First-principles data

We ran r²SCAN on rescaled PBEsol geometries on cleavage through a sheet of Bi on Co sites in the (0001) plane of Co (#194) (4.78 Bi per nm² or 1 per 4 primitive cells of the plane, neutral cell, cut between atomic planes 1.98 Å apart) (remark: the same calculation in PBEsol missed its lab check) and found that its change in relaxed work of separation per Bi atom (bulk-to-surface segregation energy, negative if embrittling) is -4.23 eV and its relative shift of the relaxed separation work from the pure-crystal value is -73.2 %.
When cleavage through a sheet of Bi on Mo sites in the (100) plane of Mo (#229) (2.52 Bi per nm² or 1 per 4 primitive cells of the plane, neutral cell, cut between atomic planes 1.58 Å apart) is calculated with r²SCAN (remark: this method missed its lab check; r2SCAN probably overstates the clean faces' magnetism), the change in relaxed work of separation per Bi atom (bulk-to-surface segregation energy, negative if embrittling) is -4.50 eV and the relative shift of the relaxed separation work from the pure-crystal value is -26.7 %.